Pd5Al3 (space group Pbam), r2SCAN structure, axes c < a < b | r2SCAN + spin-orbit coupling + Boltzmann transport with a constant relaxation time (remark: the same calculation in r2SCAN missed its lab check on Hall coefficients for a constant mean free path; a component's sign depends on the scattering that is assumed) | ordinary weak-field Hall coefficient at 295 K (negative if electron-like) (field along a) 0.327 ×10⁻¹⁰ m³/C | ordinary weak-field Hall coefficient at 295 K (negative if electron-like) (field along b) -1.41 ×10⁻¹⁰ m³/C | ordinary weak-field Hall coefficient at 295 K (negative if electron-like) (field along c) -3.63 ×10⁻¹⁰ m³/C | ordinary weak-field Hall coefficient at 295 K (negative if electron-like) (averaged over directions) -1.57 ×10⁻¹⁰ m³/C
ZrNiGa (space group P6̄2m, No. 189), r2SCAN-relaxed structure | r2SCAN + Boltzmann transport with a constant mean free path (remark: this method missed its lab check; so anisotropic that a polycrystal's value can lie far from the mean; numerically unsure, as it hardly conducts in one direction) | ordinary weak-field Hall coefficient at 295 K (negative if electron-like) (field along a) -0.549 ×10⁻¹⁰ m³/C | ordinary weak-field Hall coefficient at 295 K (negative if electron-like) (field along c) 45.9 ×10⁻¹⁰ m³/C | ordinary weak-field Hall coefficient at 295 K (negative if electron-like) (averaged over directions) 14.9 ×10⁻¹⁰ m³/C
SrAu₂ (space group Imma, No. 74), r2SCAN-relaxed structure, a < b < c | PBEsol + Boltzmann transport with a constant relaxation time (remark: the same calculation in r2SCAN missed its lab check on Hall coefficients for a constant mean free path) | ordinary weak-field Hall coefficient at 295 K (negative if electron-like) (field along a) -3.69 ×10⁻¹⁰ m³/C | ordinary weak-field Hall coefficient at 295 K (negative if electron-like) (field along b) -1.14 ×10⁻¹⁰ m³/C | ordinary weak-field Hall coefficient at 295 K (negative if electron-like) (field along c) -2.65 ×10⁻¹⁰ m³/C | ordinary weak-field Hall coefficient at 295 K (negative if electron-like) (averaged over directions) -2.50 ×10⁻¹⁰ m³/C
Ni₂P (space group P6̄2m, No. 189), r2SCAN-relaxed structure | PBEsol + Boltzmann transport with a constant relaxation time (remark: the same calculation in r2SCAN missed its lab check on Hall coefficients for a constant mean free path; a component's sign depends on the scattering that is assumed) | ordinary weak-field Hall coefficient at 295 K (negative if electron-like) (field along a) 1.74 ×10⁻¹⁰ m³/C | ordinary weak-field Hall coefficient at 295 K (negative if electron-like) (field along c) -0.117 ×10⁻¹⁰ m³/C | ordinary weak-field Hall coefficient at 295 K (negative if electron-like) (averaged over directions) 1.12 ×10⁻¹⁰ m³/C
α-ZrPt, r²SCAN geometry, a < c < b setting | PBEsol + Boltzmann transport with a constant relaxation time (remark: the same calculation in r2SCAN missed its lab check on Hall coefficients for a constant mean free path; the lattice has imaginary phonons at 295 K in one or more functionals) | ordinary weak-field Hall coefficient at 295 K (negative if electron-like) (field along a) -3.81 ×10⁻¹⁰ m³/C | ordinary weak-field Hall coefficient at 295 K (negative if electron-like) (field along b) -3.42 ×10⁻¹⁰ m³/C | ordinary weak-field Hall coefficient at 295 K (negative if electron-like) (field along c) -1.86 ×10⁻¹⁰ m³/C | ordinary weak-field Hall coefficient at 295 K (negative if electron-like) (averaged over directions) -3.03 ×10⁻¹⁰ m³/C
K₂Mg₅Sn₃ (space group I4/mmm, No. 139), r2SCAN-relaxed structure | r2SCAN + Boltzmann transport with a constant relaxation time (remark: this method missed its lab check on Hall coefficients for a constant mean free path; a component's sign depends on the scattering that is assumed; so anisotropic that a polycrystal's value can lie far from the mean) | ordinary weak-field Hall coefficient at 295 K (negative if electron-like) (field along a) -3.77 ×10⁻¹⁰ m³/C | ordinary weak-field Hall coefficient at 295 K (negative if electron-like) (field along c) 45.7 ×10⁻¹⁰ m³/C | ordinary weak-field Hall coefficient at 295 K (negative if electron-like) (averaged over directions) 12.7 ×10⁻¹⁰ m³/C
Zr₅InPb₃ (space group P6₃/mcm, No. 193), r2SCAN-relaxed structure | r2SCAN + Boltzmann transport with a constant mean free path (remark: this method missed its lab check; the bands' parts of the mean Hall coefficient nearly cancel, so unequal scattering could change even its sign; so anisotropic that a polycrystal's value can lie far from the mean) | ordinary weak-field Hall coefficient at 295 K (negative if electron-like) (field along a) -2.26 ×10⁻¹⁰ m³/C | ordinary weak-field Hall coefficient at 295 K (negative if electron-like) (field along c) -4.21 ×10⁻¹⁰ m³/C | ordinary weak-field Hall coefficient at 295 K (negative if electron-like) (averaged over directions) -2.91 ×10⁻¹⁰ m³/C
hexagonal close-packed Ti, r2SCAN-relaxed structure | HSE06 + Boltzmann transport with a constant relaxation time (remark: the same calculation in r2SCAN missed its lab check on Hall coefficients for a constant mean free path; the lattice has imaginary phonons at 295 K in one or more functionals) | ordinary weak-field Hall coefficient at 295 K (negative if electron-like) (field along a) -2.12 ×10⁻¹⁰ m³/C | ordinary weak-field Hall coefficient at 295 K (negative if electron-like) (field along c) 0.038 ×10⁻¹⁰ m³/C | ordinary weak-field Hall coefficient at 295 K (negative if electron-like) (averaged over directions) -1.40 ×10⁻¹⁰ m³/C
C14 HfAl2 (space group P63/mmc), r2SCAN structure | HSE06 + Boltzmann transport with a constant relaxation time (remark: the same calculation in r2SCAN missed its lab check on Hall coefficients for a constant mean free path; a component's sign depends on the scattering that is assumed) | ordinary weak-field Hall coefficient at 295 K (negative if electron-like) (field along a) 34.0 ×10⁻¹⁰ m³/C | ordinary weak-field Hall coefficient at 295 K (negative if electron-like) (field along c) -2.00 ×10⁻¹⁰ m³/C | ordinary weak-field Hall coefficient at 295 K (negative if electron-like) (averaged over directions) 22.0 ×10⁻¹⁰ m³/C
KCu₂Se₂ (space group I4/mmm, No. 139), r2SCAN-relaxed structure | LAK + Boltzmann transport with a constant relaxation time (remark: the same calculation in r2SCAN missed its lab check on Hall coefficients for a constant mean free path; so anisotropic that a polycrystal's value can lie far from the mean) | ordinary weak-field Hall coefficient at 295 K (negative if electron-like) (field along a) 6.39 ×10⁻¹⁰ m³/C | ordinary weak-field Hall coefficient at 295 K (negative if electron-like) (field along c) 3.23 ×10⁻¹⁰ m³/C | ordinary weak-field Hall coefficient at 295 K (negative if electron-like) (averaged over directions) 5.34 ×10⁻¹⁰ m³/C
Bi₇Cu₄S₁₂ (space group C2/m, No. 12), r2SCAN-optimized geometry with lattice parameters b < c < a | HSE06 + Boltzmann transport with a constant mean free path (remark: the same calculation in r2SCAN missed its lab check; a component's sign depends on the scattering that is assumed; so anisotropic that a polycrystal's value can lie far from the mean) | ordinary weak-field Hall coefficient at 295 K (negative if electron-like) (averaged over directions) -95.1 ×10⁻¹⁰ m³/C
L10 PdCd | RPBE + Boltzmann transport with electron-phonon scattering (remark: the same calculation in r2SCAN missed its lab check on Hall coefficients for a constant mean free path; the functionals disagree on the Hall coefficient's sign) | ordinary weak-field Hall coefficient at 295 K (negative if electron-like) (field along a) -0.522 ×10⁻¹⁰ m³/C | ordinary weak-field Hall coefficient at 295 K (negative if electron-like) (field along c) 0.623 ×10⁻¹⁰ m³/C | ordinary weak-field Hall coefficient at 295 K (negative if electron-like) (averaged over directions) -0.140 ×10⁻¹⁰ m³/C | phonon-limited Hall mobility at 295 K (from the means over directions) 3.7 cm²/(V s)
Mg2Ga (space group P-62c), r2SCAN structure | PBEsol + Boltzmann transport with a constant relaxation time (remark: the same calculation in r2SCAN missed its lab check on Hall coefficients for a constant mean free path) | ordinary weak-field Hall coefficient at 295 K (negative if electron-like) (field along a) 1.43 ×10⁻¹⁰ m³/C | ordinary weak-field Hall coefficient at 295 K (negative if electron-like) (field along c) 1.74 ×10⁻¹⁰ m³/C | ordinary weak-field Hall coefficient at 295 K (negative if electron-like) (averaged over directions) 1.54 ×10⁻¹⁰ m³/C
LaCo2B2 (space group I4/mmm), r2SCAN structure | LAK + Boltzmann transport with a constant mean free path (remark: the same calculation in r2SCAN missed its lab check) | ordinary weak-field Hall coefficient at 295 K (negative if electron-like) (field along a) 0.622 ×10⁻¹⁰ m³/C | ordinary weak-field Hall coefficient at 295 K (negative if electron-like) (field along c) 5.30 ×10⁻¹⁰ m³/C | ordinary weak-field Hall coefficient at 295 K (negative if electron-like) (averaged over directions) 2.18 ×10⁻¹⁰ m³/C
Li₂AgGe (space group R3̄m, No. 166), r2SCAN-relaxed structure | r2SCAN + Boltzmann transport with a constant relaxation time (remark: this method missed its lab check on Hall coefficients for a constant mean free path; so anisotropic that a polycrystal's value can lie far from the mean) | ordinary weak-field Hall coefficient at 295 K (negative if electron-like) (field along a) 0.577 ×10⁻¹⁰ m³/C | ordinary weak-field Hall coefficient at 295 K (negative if electron-like) (field along c) 4.26 ×10⁻¹⁰ m³/C | ordinary weak-field Hall coefficient at 295 K (negative if electron-like) (averaged over directions) 1.80 ×10⁻¹⁰ m³/C
B2 MgRh | PBEsol + Boltzmann transport with electron-phonon scattering (remark: the same calculation in r2SCAN missed its lab check on Hall coefficients for a constant mean free path) | ordinary weak-field Hall coefficient at 295 K (negative if electron-like) 1.13 ×10⁻¹⁰ m³/C | phonon-limited Hall mobility at 295 K 23 cm²/(V s)
LaRe2Si2 (space group Imma), r2SCAN structure, axes a < b < c | r2SCAN + spin-orbit coupling + Boltzmann transport with a constant relaxation time (remark: the same calculation in r2SCAN missed its lab check on Hall coefficients for a constant mean free path; a component's sign depends on the scattering that is assumed; so anisotropic that a polycrystal's value can lie far from the mean) | ordinary weak-field Hall coefficient at 295 K (negative if electron-like) (field along a) 0.729 ×10⁻¹⁰ m³/C | ordinary weak-field Hall coefficient at 295 K (negative if electron-like) (field along b) -1.95 ×10⁻¹⁰ m³/C | ordinary weak-field Hall coefficient at 295 K (negative if electron-like) (field along c) 2.21 ×10⁻¹⁰ m³/C | ordinary weak-field Hall coefficient at 295 K (negative if electron-like) (averaged over directions) 0.329 ×10⁻¹⁰ m³/C
SrPtSn (space group Pnma, No. 62), structure optimized with r2SCAN, axes chosen so that c > a > b | PBEsol + Boltzmann transport with a constant relaxation time (remark: the same calculation in r2SCAN missed its lab check on Hall coefficients for a constant mean free path; the mean Hall coefficient's sign depends on the scattering that is assumed) | ordinary weak-field Hall coefficient at 295 K (negative if electron-like) (field along a) 5.31 ×10⁻¹⁰ m³/C | ordinary weak-field Hall coefficient at 295 K (negative if electron-like) (field along b) -2.23 ×10⁻¹⁰ m³/C | ordinary weak-field Hall coefficient at 295 K (negative if electron-like) (field along c) 2.92 ×10⁻¹⁰ m³/C | ordinary weak-field Hall coefficient at 295 K (negative if electron-like) (averaged over directions) 2.00 ×10⁻¹⁰ m³/C
YPtGe (space group Pnma, No. 62), structure optimized with r2SCAN, axes chosen so that c > a > b | r2SCAN + Boltzmann transport with a constant relaxation time (remark: this method missed its lab check on Hall coefficients for a constant mean free path; a component's sign depends on the scattering that is assumed; so anisotropic that a polycrystal's value can lie far from the mean) | ordinary weak-field Hall coefficient at 295 K (negative if electron-like) (field along a) 7.75 ×10⁻¹⁰ m³/C | ordinary weak-field Hall coefficient at 295 K (negative if electron-like) (field along b) 1.20 ×10⁻¹⁰ m³/C | ordinary weak-field Hall coefficient at 295 K (negative if electron-like) (field along c) 4.04 ×10⁻¹⁰ m³/C | ordinary weak-field Hall coefficient at 295 K (negative if electron-like) (averaged over directions) 4.33 ×10⁻¹⁰ m³/C
NaCl-type YSb, r2SCAN-relaxed structure | r2SCAN + spin-orbit coupling + Boltzmann transport with a constant relaxation time (remark: the same calculation in r2SCAN missed its lab check on Hall coefficients for a constant mean free path; without dispersion, so weakly bound layers or chains may lie too far apart; the mean Hall coefficient's sign depends on the scattering that is assumed) | ordinary weak-field Hall coefficient at 295 K (negative if electron-like) -7.24 ×10⁻¹⁰ m³/C
Be₄B (space group P4/nmm, No. 129), r2SCAN-relaxed structure | r2SCAN + Boltzmann transport with a constant mean free path (remark: this method missed its lab check; so anisotropic that a polycrystal's value can lie far from the mean) | ordinary weak-field Hall coefficient at 295 K (negative if electron-like) (field along a) 1.33 ×10⁻¹⁰ m³/C | ordinary weak-field Hall coefficient at 295 K (negative if electron-like) (field along c) -0.571 ×10⁻¹⁰ m³/C | ordinary weak-field Hall coefficient at 295 K (negative if electron-like) (averaged over directions) 0.700 ×10⁻¹⁰ m³/C
Y₃Pd₂Si₃ (space group Cmcm, No. 63), r2SCAN-relaxed structure, a < b < c | HSE06 + Boltzmann transport with a constant relaxation time (remark: the same calculation in r2SCAN missed its lab check on Hall coefficients for a constant mean free path; so anisotropic that a polycrystal's value can lie far from the mean) | ordinary weak-field Hall coefficient at 295 K (negative if electron-like) (field along a) -8.67 ×10⁻¹⁰ m³/C | ordinary weak-field Hall coefficient at 295 K (negative if electron-like) (field along b) 8.55 ×10⁻¹⁰ m³/C | ordinary weak-field Hall coefficient at 295 K (negative if electron-like) (field along c) 10.3 ×10⁻¹⁰ m³/C | ordinary weak-field Hall coefficient at 295 K (negative if electron-like) (averaged over directions) 3.38 ×10⁻¹⁰ m³/C
HfPtSi (space group Pnma, No. 62), structure optimized with r2SCAN, axes chosen so that c > a > b | r2SCAN + spin-orbit coupling + Boltzmann transport with a constant relaxation time (remark: the same calculation in r2SCAN missed its lab check on Hall coefficients for a constant mean free path; its Fermi surface is small, so slight doping could change this greatly; the mean Hall coefficient's sign depends on the scattering that is assumed) | ordinary weak-field Hall coefficient at 295 K (negative if electron-like) (field along a) -188 ×10⁻¹⁰ m³/C | ordinary weak-field Hall coefficient at 295 K (negative if electron-like) (field along b) 79.7 ×10⁻¹⁰ m³/C | ordinary weak-field Hall coefficient at 295 K (negative if electron-like) (field along c) 37.7 ×10⁻¹⁰ m³/C | ordinary weak-field Hall coefficient at 295 K (negative if electron-like) (averaged over directions) -23.6 ×10⁻¹⁰ m³/C
NiAs-type NbS, r2SCAN-relaxed structure | r2SCAN + Boltzmann transport with a constant relaxation time (remark: this method missed its lab check on Hall coefficients for a constant mean free path; the lattice has imaginary phonons at 295 K in one or more functionals) | ordinary weak-field Hall coefficient at 295 K (negative if electron-like) (field along a) -2.68 ×10⁻¹⁰ m³/C | ordinary weak-field Hall coefficient at 295 K (negative if electron-like) (field along c) -1.31 ×10⁻¹⁰ m³/C | ordinary weak-field Hall coefficient at 295 K (negative if electron-like) (averaged over directions) -2.23 ×10⁻¹⁰ m³/C